Simulation summary

| Formula | System | Method | Remark | Result |
|---|---|---|---|---|
| amorphous Si3N4 with 4.3 NH2 and 4.3 NH per nm² | reaction N-H* + Zr(NMe2)4 → N-Zr(NMe2)3* + HNMe2 (Zr(NMe2)4 = tetrakis(dimethylamido)zirconium), 1.16 nm² cell, gas at 10 Pa | transition-state theory on r²SCAN+rVV10 | this method missed its lab check on sticking probabilities; crowded by its periodic images; includes a surface proton's move; its edge-sharing tetrahedra may be unusually reactive; one patch of a glass that a learned potential made; the slab has a lower form | log10 of the net rate per site in s⁻¹ at 150 °C, ignoring competing reactions 3.9; log10 of the net rate per site in s⁻¹ at 250 °C, ignoring competing reactions 2.5; log10 of the net rate per site in s⁻¹ at 350 °C, ignoring competing reactions 1.1; log10 of the net rate per site in s⁻¹ at 450 °C, ignoring competing reactions 0.1 |
| methylated a-SiO$_2$ (SiOCH model) with 2.8 Si-CH$_3$ and 1.4 OH per nm² | reaction O-H* + TiI4 → O-TiI3* + HI, lateral cell area 1.45 nm², under 10 Pa of gas | transition-state theory on optB88-vdW//r²SCAN+rVV10 | r2SCAN+rVV10 missed its lab check on sticking probabilities; one patch of a glass that a learned potential made; the slab may have a lower form | log10 of the net rate per site in s⁻¹ at 150 °C, ignoring competing reactions 2.9; log10 of the net rate per site in s⁻¹ at 250 °C, ignoring competing reactions 2.1; log10 of the net rate per site in s⁻¹ at 350 °C, ignoring competing reactions 1.6; log10 of the net rate per site in s⁻¹ at 450 °C, ignoring competing reactions 1.2 |
| clean W(110) | reaction AlMe3 → AlMe2* + Me* (AlMe3 = trimethylaluminium) at a full inhibitor layer of acetic acid (bound by AcOH → C2H3O2* + ½ H2; 7.4 per nm²), less one molecule per cell,, lateral cell area 1.48 nm², under 10 Pa of gas | transition-state theory on optB88-vdW//r²SCAN+rVV10 | not checked against measurements; from a constrained structure, not a true saddle; the inhibitors move aside, over an unknown barrier; the product can fall back, so it assumes a further step that takes 1 s; the true top may be higher; with estimated vibrations | log10 of the net rate per site in s⁻¹ at 150 °C, ignoring competing reactions -26.6; log10 of the net rate per site in s⁻¹ at 250 °C, ignoring competing reactions -24.4; log10 of the net rate per site in s⁻¹ at 350 °C, ignoring competing reactions -22.9 |
| a-Ta$_2$O$_5$ with a surface OH coverage of 4.7 per nm² | reaction Ru(tmm)(CO)3 → Ru(tmm)(CO)2* + CO (Ru(tmm)(CO)3 = tricarbonyl(trimethylenemethane)ruthenium), lateral cell area 1.27 nm², under 10 Pa of gas | transition-state theory on optB88-vdW//r²SCAN+rVV10 | r2SCAN+rVV10 missed its lab check on sticking probabilities; one patch of a glass that a learned potential made; the slab has a lower form | log10 of the net rate per site in s⁻¹ at 150 °C, ignoring competing reactions -8.0; log10 of the net rate per site in s⁻¹ at 250 °C, ignoring competing reactions -6.7; log10 of the net rate per site in s⁻¹ at 350 °C, ignoring competing reactions -5.7; log10 of the net rate per site in s⁻¹ at 450 °C, ignoring competing reactions -5.0 |
| Ru(0001) at full monolayer H* coverage on fcc sites | reaction HfCl4 → HfCl3* + Cl*, lateral cell area 1.01 nm², under 10 Pa of gas | transition-state theory on rev-vdW-DF2//r²SCAN+rVV10 | this method missed its lab check on sticking probabilities; another reaction may be faster; the product can fall back, so it assumes a further step that takes 1 s | log10 of the net rate per site in s⁻¹ at 150 °C, ignoring competing reactions -14.0; log10 of the net rate per site in s⁻¹ at 250 °C, ignoring competing reactions -13.8; log10 of the net rate per site in s⁻¹ at 350 °C, ignoring competing reactions -13.6; log10 of the net rate per site in s⁻¹ at 450 °C, ignoring competing reactions -13.5 |
| bare Cu(111) | reaction [C6H6N]* + Hf(OtBu)4 → OtBu* + [C6H6N]Hf(OtBu)3 (Hf(OtBu)4 = tetrakis(tert-butoxo)hafnium) at a full inhibitor layer of aniline (bound by aniline → C6H6N* + ½ H2; 5.4 per nm²), 1.48 nm² cell, gas at 10 Pa | transition-state theory on rev-vdW-DF2//r²SCAN+rVV10 | not checked against measurements; a surface atom is drawn up, over an unknown barrier; an inhibitor lifts off the surface, over an unknown barrier; an unconfirmed saddle; with estimated vibrations | log10 of the net rate per site in s⁻¹ at 150 °C, ignoring competing reactions -23.6; log10 of the net rate per site in s⁻¹ at 250 °C, ignoring competing reactions -19.3; log10 of the net rate per site in s⁻¹ at 350 °C, ignoring competing reactions -16.9 |
| bare TiN(100) | reaction SiMe3(NMe2) → C5H14NSi* + H* (by C-H scission, with the H going to the surface's N; SiMe3(NMe2) = (dimethylamino)trimethylsilane), 1.16 nm² cell, gas at 10 Pa | transition-state theory on r²SCAN+rVV10 | this method missed its lab check on sticking probabilities; the product can fall back, so it assumes a further step that takes 1 s; with estimated vibrations | log10 of the net rate per site in s⁻¹ at 150 °C, ignoring competing reactions -12.9; log10 of the net rate per site in s⁻¹ at 250 °C, ignoring competing reactions -13.5; log10 of the net rate per site in s⁻¹ at 350 °C, ignoring competing reactions -14.0; log10 of the net rate per site in s⁻¹ at 450 °C, ignoring competing reactions -14.2 |
| a-HfO$_2$ with a surface OH coverage of 6.7 per nm² | reaction O-H* + HfCp(NMe2)3 → O-Hf(NMe2)3* + CpH (HfCp(NMe2)3 = (cyclopentadienyl)tris(dimethylamido)hafnium), lateral cell area 1.19 nm², under 10 Pa of gas | transition-state theory on rev-vdW-DF2//r²SCAN+rVV10 | this method missed its lab check on sticking probabilities; a higher saddle may lie on the way; crowded by its periodic images; includes a rearrangement of the surface; one patch of a glass that a learned potential made; other bonds change too; with estimated vibrations | log10 of the net rate per site in s⁻¹ at 150 °C, ignoring competing reactions -2.5; log10 of the net rate per site in s⁻¹ at 250 °C, ignoring competing reactions -3.4; log10 of the net rate per site in s⁻¹ at 350 °C, ignoring competing reactions -4.0; log10 of the net rate per site in s⁻¹ at 450 °C, ignoring competing reactions -4.4 |
| clean Co(0001) | reaction MoO2Cl2 → MoO2Cl* + Cl*, lateral cell area 0.84 nm², under 10 Pa of gas | transition-state theory on rev-vdW-DF2//r²SCAN+rVV10 | this method missed its lab check on sticking probabilities; an upper limit; no saddle was found | log10 of the net rate per site in s⁻¹ at 150 °C, ignoring competing reactions 4.3; log10 of the net rate per site in s⁻¹ at 250 °C, ignoring competing reactions 4.2; log10 of the net rate per site in s⁻¹ at 350 °C, ignoring competing reactions 4.2; log10 of the net rate per site in s⁻¹ at 450 °C, ignoring competing reactions 4.1 |
| bare Mo(110) | reaction InMe3 → InMe2* + Me* (InMe3 = trimethylindium) at a full inhibitor layer of (dimethylamino)trimethylsilane (bound by SiMe3(NMe2) → SiC5H14N* + ½ H2; 2.0 per nm²), less one molecule per cell,, 1.54 nm² cell, gas at 10 Pa | transition-state theory on optB88-vdW//r²SCAN+rVV10 | not checked against measurements; an upper limit; other bonds change too; with estimated vibrations | log10 of the net rate per site in s⁻¹ at 150 °C, ignoring competing reactions 4.3; log10 of the net rate per site in s⁻¹ at 250 °C, ignoring competing reactions 4.3; log10 of the net rate per site in s⁻¹ at 350 °C, ignoring competing reactions 4.2 |
| a-TiO$_2$ with a surface OH coverage of 4.1 per nm² | reaction O-[C6H11]* + MoCl5 → O-MoCl4* + [C6H11]Cl at a full inhibitor layer of 3-hexyne (bound by hexyne + H* → C6H11*; 2.7 per nm²), lateral cell area 1.46 nm², under 10 Pa of gas | transition-state theory on optB88-vdW//r²SCAN+rVV10 | not checked against measurements; an unconfirmed saddle; one patch of a glass that a learned potential made; the separated products may be too high; with estimated vibrations | log10 of the net rate per site in s⁻¹ at 250 °C, ignoring competing reactions -4.8; log10 of the net rate per site in s⁻¹ at 400 °C, ignoring competing reactions -4.1; log10 of the net rate per site in s⁻¹ at 550 °C, ignoring competing reactions -3.6 |
| a-Al$_2$O$_3$ with a surface OH coverage of 7.2 per nm² | reaction O-H* + MoCl5 → O-MoCl4* + HCl at a full inhibitor layer of (dimethylamino)trimethylsilane (bound by SiMe3(NMe2) + H* → SiC3H9* + C2H7N; 2.7 per nm²), lateral cell area 1.11 nm², under 10 Pa of gas | transition-state theory on HSE06-D3(BJ)//r²SCAN+rVV10 | not checked against measurements; one patch of a glass that a learned potential made; the slab has a lower form; with estimated vibrations | log10 of the net rate per site in s⁻¹ at 250 °C, ignoring competing reactions -4.3; log10 of the net rate per site in s⁻¹ at 400 °C, ignoring competing reactions -3.6; log10 of the net rate per site in s⁻¹ at 550 °C, ignoring competing reactions -3.1 |
| hydroxylated m-ZrO$_2$(-111), bridging OH coverage 4.5 nm⁻² | reaction C2H3O2* + H2 → AcOH + H* at a full inhibitor layer of acetic acid (bound by AcOH + OH* → C2H3O2* + H2O; 4.5 per nm²), lateral cell area 1.33 nm², under 10 Pa of gas | transition-state theory on HSE06-D3(BJ)//r²SCAN+rVV10 | r2SCAN+rVV10 missed its lab check on layers' densities and losses; an unconfirmed saddle; the loss may only thin the layer; with estimated vibrations | log10 of the net rate per site in s⁻¹ at 150 °C, ignoring competing reactions -17.9; log10 of the net rate per site in s⁻¹ at 250 °C, ignoring competing reactions -13.0; log10 of the net rate per site in s⁻¹ at 350 °C, ignoring competing reactions -9.7; log10 of the net rate per site in s⁻¹ at 450 °C, ignoring competing reactions -7.3 |
| amorphous Si$_2$N$_2$O functionalized with NH$_2$ at 1.7/nm², OH at 3.4/nm² and NH at 3.4/nm² | reaction N-H* + PCl3 → N-PCl2* + HCl, lateral cell area 1.18 nm², under 10 Pa of gas | transition-state theory on optB88-vdW//r²SCAN+rVV10 | r2SCAN+rVV10 missed its lab check on sticking probabilities; its edge-sharing tetrahedra may be unusually reactive; one patch of a glass that a learned potential made; the adsorbed by-product has given its proton to another atom; the saddle covers only part of the step; the slab has a lower form | log10 of the net rate per site in s⁻¹ at 150 °C, ignoring competing reactions -4.9; log10 of the net rate per site in s⁻¹ at 250 °C, ignoring competing reactions -4.2; log10 of the net rate per site in s⁻¹ at 350 °C, ignoring competing reactions -3.7; log10 of the net rate per site in s⁻¹ at 450 °C, ignoring competing reactions -3.3 |
| (110)-oriented silicon terminated with one hydrogen per topmost surface atom | reaction Si-H* + Si2H6 → Si-SiH2(SiH3)* + H2, lateral cell area 1.25 nm², under 10 Pa of gas | transition-state theory on ωB97M-V//r²SCAN+rVV10 | r2SCAN+rVV10 missed its lab check on sticking probabilities; with estimated vibrations | log10 of the net rate per site in s⁻¹ at 150 °C, ignoring competing reactions -29.7; log10 of the net rate per site in s⁻¹ at 250 °C, ignoring competing reactions -23.8; log10 of the net rate per site in s⁻¹ at 350 °C, ignoring competing reactions -19.7; log10 of the net rate per site in s⁻¹ at 450 °C, ignoring competing reactions -16.7 |
| a-MoO$_3$ surface (4.1 OH nm⁻²) representing the native oxide of molybdenum | reaction O-H* + MoO2Cl2 → O-MoO2Cl* + HCl, lateral cell area 1.46 nm², under 10 Pa of gas | transition-state theory on r²SCAN+rVV10 | this method missed its lab check on sticking probabilities; an upper limit; from a constrained structure, not a true saddle; one patch of a glass that a learned potential made; with estimated vibrations | log10 of the net rate per site in s⁻¹ at 150 °C, ignoring competing reactions -1.7; log10 of the net rate per site in s⁻¹ at 250 °C, ignoring competing reactions -1.5; log10 of the net rate per site in s⁻¹ at 350 °C, ignoring competing reactions -1.3; log10 of the net rate per site in s⁻¹ at 450 °C, ignoring competing reactions -1.1 |